Formula & Symmetry & System & Functional & Remark & E_surf [J m⁻²] \\
\hline
K2SbOF5 & C2/m & (110) surface & r2SCAN+rVV10 & - & 0.31 \\
(01-1) triclinic Al5GaS12Zn4 surface & P1 & - & r2SCAN & - & 0.53 \\
(21-34) rhombohedral BiNaSeTe surface & R3m & - & r2SCAN+rVV10 & - & 0.49 \\
(10-10) hexagonal BOs surface & - & - & r2SCAN & - & 3.16 \\
(NH4)6Tl3Mg8RuF27 & P1 & (010) surface & r2SCAN & perhaps lowered by a distortion & 0.70 \\
(001) orthorhombic Co5K3O10 surface & C2221 & - & r2SCAN+U+rVV10 & may be polar & 1.60 \\
(101) orthorhombic Mg2N2Zn surface & Ibam & - & r2SCAN & - & 1.26 \\
(301) orthorhombic HfRuTe4 surface & Pnma & - & r2SCAN+rVV10 & - & 0.68 \\
GeRuO4 & Cmmm & (130) surface & r2SCAN & may be polar & 1.75 \\
Ba4P2S & Pnma & (001) surface & r2SCAN+rVV10 & - & 0.47 \\
(20-1) monoclinic GeO5Y2 surface & C2/c & - & r2SCAN & - & 1.07 \\
orthorhombic LaYO3 & Pnma & (121) surface & r2SCAN & - & 1.13 \\
(210) monoclinic CoMnSi2 surface & P21 & - & r2SCAN & - & 1.92 \\
(211) tetragonal Bi2NiSm5 surface & I4/mcm & - & r2SCAN & - & 0.87 \\
(0001) hexagonal NbRbS2 surface & P63/mmc & - & r2SCAN & - & 0.41 \\
(001) monoclinic CuN5Si3Zn surface & P21 & - & r2SCAN & - & 1.90 \\
(101) orthorhombic AlNiSc surface & Imma & non-spin-polarized & r2SCAN & - & 1.73 \\
(010) monoclinic Al12CdO24Sn5 surface & Pm & - & r2SCAN & perhaps lowered by a distortion & 0.98 \\
(21-30) hexagonal Zn3Zr surface & P63/mmc & - & r2SCAN & - & 1.50 \\
(11-21) hexagonal CaNi2Rh3 surface & P6/mmm & non-spin-polarized & r2SCAN & - & 1.87 \\
Si2O3Se & Ima2 & (310) surface & r2SCAN & may be polar & 1.15 \\
(021) orthorhombic C2TeY2 surface & Pnma & - & r2SCAN+rVV10 & - & 1.16 \\
(0001) rhombohedral O12Tl6W surface & R-3 & - & r2SCAN & - & 0.53 \\
(103) tetragonal Co2GeTeTi2 surface & I-42d & non-spin-polarized & r2SCAN & - & 2.05 \\
(101) tetragonal Al2GaV surface & I4/mmm & - & r2SCAN+rVV10 & - & 2.03 \\
(10-17) rhombohedral MnNi3O6 surface & R3 & - & r2SCAN & - & 1.39 \\
Ti3P-type Nb3Si & P42/n & (120) surface & r2SCAN & - & 2.45 \\
(1-10) triclinic Cu3S12Sb4Sr4 surface & P1 & - & r2SCAN+rVV10 & - & 0.64 \\
Mg15GaSi15BAs32 & P1 & (101) surface & r2SCAN & may be polar & 0.73 \\
CaY2Te4 & Pnma & (110) surface & r2SCAN+rVV10 & perhaps lowered by a distortion & 0.45 \\
(201) cubic PdSiSr surface & P213 & - & r2SCAN & - & 1.09 \\
(20-1) triclinic AsBr2La8LuS8SbSc7Se12 surface & P1 & - & r2SCAN & - & 0.65 \\